Simulation summary

We ran HSE06 on monoclinic K2IrO4 (001) (space group C2/m, no. 12) (film 11.6 angstroms in thickness) and found that its E_vac − E_VBM is 4.13 eV.
We ran HSE06 on hexagonal RbNiBr3 (10-10) (space group P63/mmc, no. 194) (film 12.5 angstroms in thickness) (remark: not the ground state) and found that its E_vac − E_VBM is 6.20 eV.
We ran PBEsol on the (100) surface of MgMnBi2S4Br2 (space group C2/m) (12.5 Å film) (remark: not the ground state) and found that its E_vac − E_VBM is 3.99 eV.
When a free-standing 2D crystal of monoclinic CaThI6 (space group C2/m, no. 12) (3 layers thick) is calculated with r2SCAN, the E_vac − E_VBM is 6.70 eV.